With HSE06 hybrid DFT, we obtain for Hg2GeTe4 (space group I-4) (-2% biaxial strain in the (100) plane) a lattice constant c of 12.11 Å, a density of 7.124 g/cm³, a mean distance to the nearest neighbour of 2.671 Å, a shortest distance from Te to its first shell of neighbours of 2.599 Å, a longest distance from Te to its first shell of neighbours of 2.861 Å and a strain normal to the (100) plane of 1.964 %.

With DFT (PBEsol), we obtain for NdNi4Cu (space group Cmmm) (+1.5% biaxial strain in the (001) plane) a largest spin moment on one atom of 2.946 μB and a mean in-plane stress, positive in tension of 3.895 GPa.

Calculations on Co3GaC (space group Pm-3m) with DFT (PBEsol) yield a bulk modulus of 256 GPa.

Calculations on C9H11ClN2O (space group P-1) (at 1.5 GPa) with HISS (remark: doubtful) yield a hole mass (harmonic mean over directions) of 1.517 m_e.

Calculations on Sc2PtAl4Ge2 (space group I4/mmm) with PET-OMat-S (machine-learned potential) yield a bulk modulus of 92 GPa.

With HSE06+D3, we obtain for CS2 (space group P42/mnm) (remark: doubtful) a hole mass (harmonic mean over directions) of 1.114 m_e.

Calculations on WSTe (space group P63mc) with r2SCAN+rVV10 yield a formation energy of -0.5 eV per atom.

When unstrained GeO2 (phase not stated) is measured, the density is 4.228 g/cm³ (298 K). With HSE06 hybrid DFT, we obtain for GeO2 (space group C2/m) (+1% uniaxial strain along [001]) a lattice constant a of 11.09 Å, a lattice constant b of 15.55 Å, a lattice constant c of 9.480 Å, a density of 2.642 g/cm³, a mean distance to the nearest neighbour of 1.728 Å and a shortest distance from O to its first shell of neighbours of 1.718 Å.